compound & symmetry & system & theory & relative contribution of four-phonon processes to the scattering of heat-carrying modes at 300 K, from the Boltzmann transport equation with a machine-learned potential [%] & κ-weighted median phonon MFP (MLIP, BTE, 300 K) [nm] & κ$_{ph}$(300 K) along a from Boltzmann transport with a machine-learned force field [W m-1 K-1] & BTE-calculated LTC along the b axis at 300 K using a machine-learning force field (MLFF) [W m-1 K-1] & c-axis κ$_{lat}$ at 300 K from Boltzmann transport with a machine-learned force field [W m-1 K-1] \\
\hline
As6 In1 P8 Tl1 & Pnma & temperature: 300 & Boltzmann equation in PET-MAD, on a structure that the potential relaxed and DFT didn't & 9 & 12.3 & 0.55 & 2.83 & 0.58 \\